DFT results

[r²SCAN] KPt2P2 (I4/mmm), substrate: MgO(001): misfit strain for the best simple lattice match to MgO(001) = 0.5 %, lattice mismatch strain on MgO(001) (best symmetry-preserving match) = 0.5 %, minimum matching area on MgO(001) within 2% lattice mismatch = 18 Å²